DFT results

Q: What does MS-PBEl give for YScAu2Sn2 (P3m1)?
A: The calculated band gap is 0.00 eV.

Q: What does Hartree-Fock give for BaPbAl4S8 (P422)?
A: The calculated band gap is 9.86 eV.

Task: estimate the HSE06 hybrid DFT result for Sr2FePbO6 (I4/m) (remark: not the ground state).
Answer: calculated band gap 0.00 eV

Q: What does DD-r²SCANH give for BaTl2Se2O8 (R-3m)?
A: The calculated band gap is 6.91 eV.